Computed values

Within mTASK, C5H12Cl2N4OZn (P-1) (at 6 GPa) is found to have a mean electron effective mass of 2.90 electron masses. Within PBEsol, P2-NaCoO2 (P63/mmc) (+1.5% shear strain between [1-100] and [0001]) (remark: doubtful) is found to have a mean electron effective mass of 1.05 electron masses. CdHgSe2Te2Zn2 (P1) was studied in HSE06, where its mean electron effective mass equals 0.09 electron masses. C2F2O4Xe (C2/m) was studied in HSE06+D3(BJ), where its mean electron effective mass equals 2.15 electron masses. Within LAK, Ruddlesden-Popper Sr2SnO4 (I4/mmm) is found to have a mean electron effective mass of 0.36 electron masses. Ag2ZnSiSe2Te2 (C2) (-1% uniaxial strain along [100]) was studied in PBEsol (remark: doubtful: the gap is so narrow that the bands may be inverted), where its mean electron effective mass equals 0.06 electron masses. Within PBEsol, CsSbSeTe (R3m) is found to have a mean electron effective mass of 0.15 electron masses. Within r2SCAN+rVV10, Mg4MnSe4Te (I-4) (remark: doubtful) is found to have a mean electron effective mass of 0.19 electron masses.